DFT results

| Compound | Case | Functional | Remark | Mean formation energy per adsorbate at 3.4 per nm², against N2(g) [eV] | Mean formation energy per adsorbate at 5.2 per nm², against N2(g) [eV] |
|---|---|---|---|---|---|
| adlayer of N* on ScSi(010) (Sc/Si termination, c < a < b) | surface cell area 1.16 nm² | optB88-vdW//rev-vdW-DF2 | not checked against measurements; lies above a mixture of thinner and denser layers in rev-vdW-DF2 | -1.25 | -1.22 |